DFT results

| formula | symmetry | system | functional | remark | result |
|---|---|---|---|---|---|
| HfSiC₂ | P3m1, #156 | - | OFR2 | - | mean electron effective mass 0.35 m_e |
| L12 TaIr₃ | Pm-3m, #221 | pressure: 2 GPa | PET-OMAD-S (machine-learned potential) | without LO-TO splitting | highest zone-center phonon frequency 174 cm-1 |
| Hf₂S | P6₃/mmc, #194 | - | r2SCAN meta-GGA | without LO-TO splitting | highest zone-center phonon frequency 320 cm-1 |
| HfZnBi | I4/mmm, #139 | - | r2SCAN+D3(BJ)+SOC | - | volume 22 Å³/atom |
| RbKAuAs | P2₁/m, #11 | - | DFT (PBEsol) | without LO-TO splitting | highest zone-center phonon frequency 212 cm-1 |
| Mn₂PtPd | P4/mmm, #123 | - | DFT (PBEsol) | not the ground state | longitudinal speed of sound in a polycrystal 4.605 km/s; transverse speed of sound in a polycrystal 2.328 km/s; elastic Debye temperature 319.4 K |
| Mg₃N₂ | R-3c, #167 | [0001] axis strained uniaxially by +1% | PET-MAD-S 1.6+D3(BJ) (machine-learned potential) | - | mean lattice thermal conductivity at 300 K 16.38 W/(m K); lattice thermal conductivity across the c axis at 300 K 15.59 W/(m K); lattice thermal conductivity along the c axis at 300 K 17.95 W/(m K); mean lattice thermal conductivity at 300 K with a single isotope of each element 17.06 W/(m K) |
| NaLiCd₃O₄ | Cm, #8 | - | DFT (PBEsol) | doubtful | hole mass (harmonic mean over directions) 0.553 m_e |